formula; space group; theory; hyperbolic bandwidth [eV]; mean imaginary dielectric constant ε₂ due to interband transitions at wavelengths of 800 to 2500 nm
tetragonal Ni9SiSb2; P4/mmm; DFT-r2SCAN; 0.00; 40